Crystal, System, Theory, Remark, "Relative energy of substitutional N, referenced to the most stable N state there [eV]", Energy of the N interstitial relative to the lowest-energy N configuration there [eV]
diffusion of nitrogen in bulk ruthenium, -, DFT-PBEsol, the same calculation in r2SCAN missed its lab check, 1.79, 0.00
N diffusion along the coincidence interface of Cu(111) with N-terminated wurtzite AlN(000-1), "13:9 supercell match, relative rotation 13.9°, with the strain (-2.2% and -2.2%) applied to AlN", RPBE, the same calculation in r2SCAN missed its lab check; an idealized interface; the cell's two interfaces act on each other across the thin layer, 0.00, 0.01
N diffusion along the Σ3 (111)[1-10] symmetric tilt grain boundary in fcc Cu, -, RPBE, the same calculation in r2SCAN missed its lab check, 0.72, 0.00
N diffusion along the coincidence interface of Ru(0001) with β-Si3N4(0001), "25:3 supercell match, relative rotation 30°, with the strain (2.6% and 2.6%) applied to Si3N4", DFT-r2SCAN, this method missed its lab check; an idealized interface, 1.44, 0.00